Calculated properties

When Mn6TaPtN2 (P4/mmm) (in the unit cell of Mn6RuPtN2) is calculated with LAK, the electronic density of states near the Fermi level (within about 0.2 eV) is 0.426 states/eV per atom, the spin polarization around the Fermi energy is -7.63 % and the largest local spin magnetic moment μ_spin is 3.552 Bohr magnetons.